| Compound | Space group | Case | Method | Atomic volume [Å3/atom] |
|---|---|---|---|---|
| tetragonal Ba₃RhNbO₇ | I4mm, no. 107 | - | PBEsol | 14.7 |
| orthorhombic BaSrSn₂Se₆ | Imm2, no. 44 | - | r2SCAN | 29.1 |
| hexagonal SnSTe | P6₃mc, no. 186 | - | optB88-vdW | 29.0 |
| trigonal Sn₂Ge₅Si | P3m1, no. 156 | - | PBEsol | 25.2 |
| monoclinic GeSi₂N₄ | P2₁/m, no. 11 | +0.8% [001] uniaxial strain | PBE | 11.3 |
| tetragonal Ba₂TiZrO₆ | P4/mmm, no. 123 | -2% [100] uniaxial strain | rigid-ion Morse (force field) | 13.6 |
| trigonal Ga₄Al₂SbAs₅ | P3m1, no. 156 | - | GFN1-xTB (tight binding) | 24.1 |
| monoclinic Al₂P₃ | C2/m, no. 12 | - | PBE | 19.8 |